Calculated properties

Within MACE-MPA-0 (machine-learned potential), Ti₄PtNiAl₆ (Imm2, orthorhombic) ((001)-plane biaxial strain: +0.5%) is found to have a volume of 15.3 Å³/atom.
ordered GaTe₀.₆₂₅Se₀.₃₇₅ (Pm, monoclinic) (Pm site ordering, fraction of unlike pairs = 53%) was studied in r²SCAN+D3(BJ), where its volume equals 28.3 Å³/atom.
GeZrO₃ (P4mm, tetragonal) was studied in hybrid DFT (HSE06), where its volume equals 14.0 Å³/atom.
InAl3As2Sb2 (P3m1) was studied in DFT (r2SCAN), where its volume equals 27.4 Å³/atom.
Within DFT (r2SCAN), Ni2Au2In5Bi (P3m1) is found to have a volume of 21.6 Å³/atom.
Cu₈Al (I4/mmm, tetragonal) was studied in hybrid DFT (HSE06), where its volume equals 12.2 Å³/atom.
Within r²SCAN+rVV10, RhCuF₆ (Cm, monoclinic) is found to have a volume of 11.7 Å³/atom.
Within r²SCAN+rVV10, SnBr2 (Pnma) (-3% uniaxial strain along [001]) is found to have a volume of 31.0 Å³/atom.
Ca₂HfSe₄ (P2₁/m, monoclinic) was studied in PET-OMat-S (machine-learned potential), where its volume equals 29.1 Å³/atom.
LuAlH6 (R-3m) (at 4 GPa) was studied in MACE-MPA-0+D3(BJ) (machine-learned potential), where its volume equals 7.3 Å³/atom.
Within r²SCAN+rVV10, TaNbSn2Se6Te2 (P3m1) is found to have a volume of 25.4 Å³/atom.
Within DFT (r2SCAN), Cd₄GeSiO₈ (P2/m, monoclinic) is found to have a volume of 11.2 Å³/atom.
In₂Sn (Fm3̄m, cubic) was studied in DFT (PBEsol), where its volume equals 29.9 Å³/atom.
Sr₂SBr₂ (R3̄m, rhombohedral) was studied in rev-vdW-DF2, where its volume equals 32.5 Å³/atom.
CuAlSSe (Pc, monoclinic) (P1 site ordering, fraction of unlike pairs = 50%) was studied in DFT (r2SCAN), where its volume equals 19.9 Å³/atom.
Pb₅Cd₂Se₂Te₅ (R3m, rhombohedral) was studied in GFN1-xTB (tight binding), where its volume equals 28.5 Å³/atom.